Within GGA-PBE, NaTiNBr (space group R3m) (+2% biaxial strain in the (11-20) plane, other dimensions held) (remark: doubtful) is found to have an electronic DOS in a window of about ±0.2 eV centered on the Fermi energy of 0.319 states/eV per atom and an electron spin polarization in an energy window around E_F of 66.40 %.

Within PET-OMat-S (machine-learned potential), orthorhombic FeHf2NbO8 (space group Cmm2) is found to have a lowest q = 0 optical phonon frequency ν_opt (minus sign if imaginary) of 64.07 cm⁻¹.

Within GGA-PBE, Ag2CdPb (space group F-43m) is found to have an electronic DOS in a window of about ±0.2 eV centered on the Fermi energy of 0.352 states/eV per atom and a ⟨v_F⟩ of 10.81 10⁵ m/s.

When In (I4/mmm) is measured, the density is 7.25 g/cm³ (288 to 293 K). Within GGA-PBEsol, cubic In (space group Fm-3m) is found to have a D_calc of 7.501 g/cm³, an average nearest-neighbor distance of 3.300 Å, a cell parameter a of 4.667 Å and a ⟨d⟩ from the In site to its 12 NNs of 3.300 Å.

Within HSE, Tl2LiSbI6 (space group Fm-3m) is found to have a calculated bandgap of 2.27 eV.

trigonal InAl5N5As (space group P3m1) was studied in rVV10, where its ΔE_f equals -0.90 eV per atom.

Within SevenNet-l3i5+D3(BJ) (machine-learned potential), tetragonal Li2CdGeSe4 (space group I-42m) is found to have a volume per atom of 23.9 Å³ per atom.

Within SevenNet-l3i5 (machine-learned potential), tetragonal YSc2InN4 (space group I4/mmm) is found to have a volume per atom of 12.8 Å³ per atom.

α-quartz SiO2 (+1% biaxial strain in the (0001) plane) was studied in GGA-PBEsol (remark: doubtful), where its directionally averaged hole effective mass (harmonic mean) equals 3.302 m₀.

Within r2SCAN+rVV10, CuZr2 (space group C2/m) (-1.2% biaxial strain in the (010) plane) is found to have an electronic DOS in a window of about ±0.2 eV centered on the Fermi energy of 0.918 states/eV per atom.

delta-MoN (space group P63mc) (+1% biaxial strain in the (0001) plane, other dimensions held) was studied in MACE-MPA-0 (machine-learned potential), where its E_strain equals 4.270 meV/atom and its mean biaxial stress (tension positive) equals 6.717 GPa.

cubic CsSnBr3 (space group Pm-3m) (on the lattice of CsSnI3) was studied in GGA-PBEsol, where its average nearest-neighbor distance equals 3.334 Å and its ⟨d⟩ from the Br site to its 2 NNs equals 3.079 Å.

Within rigid-ion Morse (force field), tetragonal ordered Mg0.5Zn0.5O (space group P-4m2) (+1.2% biaxial strain in the (100) plane) is found to have a volume per atom of 12.0 Å³ per atom.

PbCdS2 (space group R3m) was studied in DFT-LDA, where its calculated bandgap equals 0.98 eV.

graphite (C) (space group P63/mmc) was studied in r2SCAN+rVV10 (remark: doubtful), where its lowest q = 0 optical phonon frequency ν_opt (minus sign if imaginary) equals -60.24 cm⁻¹.

monoclinic ordered InSe0.5S0.5 (space group Pm) (-2% uniaxial strain along [100]) was studied in PBEsol+D3(BJ), where its calculated minimum direct band gap equals 0.524 eV.